Simulation summary

Within DFT (PBEsol), a N dopant on a S site (N(S)) (site 4 of 5) in monoclinic Sn2Mo2S7Te (space group No. 8) (1-in-28 replacement) is found to have an electronic density of states near the Fermi level (within about 0.4 eV) of 0.400 states/eV per atom.
monoclinic PtPdSi2 (space group No. 11) was studied in DFT (r2SCAN), where its lattice parameter a equals 5.580 Å, its length of lattice vector b equals 3.560 Å, its lattice parameter c equals 6.024 Å, its crystal density equals 9.927 g cm⁻³, its average nearest-neighbour interatomic distance equals 2.427 Å and its conventional unit cell angle β equals 90.19 °.
Within hybrid DFT (HSE06), the (11-20) surface of SrGa2Si2 (space group P-3m1) (6.3 Å film) (remark: doubtful) is found to have a work function φ of 3.68 eV.
monoclinic TiAg2Cu3Al4 (space group No. 8) was studied in r2SCAN+D3(BJ)-ATM, where its electronic density of states near the Fermi level (within about 0.2 eV) equals 0.482 states/eV per atom.
β-WSnO4 was studied in PBE0, where its calculated largest energy gap near the Fermi level equals 5.335 eV and its calculated HOMO-LUMO energy gap ΔE_HL equals 5.335 eV. In experiments on it, the band gap is 2.6 eV (β, cubic).
Within AM05, a Se dopant on a Cl site (Se(Cl)) in rhombohedral Na3InCl6 (space group No. 148) (1-in-18 replacement) (remark: doubtful: it includes the strain energy of another functional's geometry) is found to have a substitutional energy of 2.76 eV.
Within DFT (PBEsol), the (010) surface of YAlO3 (space group Pmc21) (11.3 Å film) is found to have an E_vac − E_CBM of 2.45 eV.
hexagonal WNi7 (space group No. 187) was studied in DFT (r2SCAN), where its lattice parameter a equals 5.007 Å and its lattice parameter c equals 4.063 Å.